First-principles data

Crystal, Symmetry, lab value, Theory, Result
hexagonal SrAcAl, P63/mmc, -, r²SCAN, ρ_calc 5.33 g/cm^3; ΔE vs. competing phases 47 meV/atom; cohesive energy 3.17 eV/atom; DOS at E_F 0.19 per eV per atom
orthorhombic NpSc5Ru6, Cmmm, -, r²SCAN, ρ_calc 8.87 g/cm^3; ΔE vs. competing phases -42 meV/atom; cohesive energy 5.79 eV/atom; DOS at E_F 0.51 per eV per atom
sulvanite-type copper tantalum selenide, -, -, r²SCAN, ρ_calc 6.27 g/cm^3; ΔE vs. competing phases -90 meV/atom; cohesive energy 4.32 eV/atom
monoclinic LiMnO2, C2/m, "LiMnO2 (orthorhombic, Pmmn): density 4.2 g/cm³", r2SCAN+U, ρ_calc 4.22 g/cm^3; ΔE vs. competing phases 15 meV/atom
K2TeSe2, Cmc21, -, r2SCAN+rVV10, ρ_calc 3.86 g/cm^3; ΔE vs. competing phases -47 meV/atom; cohesive energy 2.93 eV/atom
orthorhombic niobium diselenide (NbSe2), Pmmn, "NbSe2 (2H, P63/mmc): density 6.3 g/cm³", r2SCAN+rVV10, ρ_calc 6.28 g/cm^3; ΔE vs. competing phases 17 meV/atom; cohesive energy 5.05 eV/atom; DOS at E_F 0.33 per eV per atom
Ti3TaN4, Pm-3m, -, r²SCAN, ρ_calc 8.06 g/cm^3; ΔE vs. competing phases 64 meV/atom; cohesive energy 6.88 eV/atom; DOS at E_F 0.42 per eV per atom
Sr18Co12O35, P1, -, r²SCAN, ρ_calc 5.29 g/cm^3; ΔE vs. competing phases 28 meV/atom; cohesive energy 5.16 eV/atom
monoclinic CaAg8Cd3Si4Te8Se8, C2, -, r2SCAN+rVV10, ρ_calc 5.53 g/cm^3; ΔE vs. competing phases 85 meV/atom; cohesive energy 3.25 eV/atom
cubic Ni2Zn3Si, Fd-3m, -, r²SCAN, ρ_calc 7.64 g/cm^3; ΔE vs. competing phases -22 meV/atom; cohesive energy 3.39 eV/atom; DOS at E_F 0.28 per eV per atom
monoclinic lead arsenite (PbAs2O4), P21/c, PbAs2O4 (phase not stated): density 5.85 g/cm³ (298 K), r2SCAN+rVV10, ρ_calc 6.08 g/cm^3; ΔE vs. competing phases -17 meV/atom; cohesive energy 4.32 eV/atom
alpha-tin monosulfide, Pnma, "density 5.08 g/cm³ (288 to 298 K), cohesive energy 682 kJ/mol (heats of formation)", r2SCAN+rVV10, ρ_calc 5.10 g/cm^3; ΔE vs. competing phases -87 meV/atom; cohesive energy 3.79 eV/atom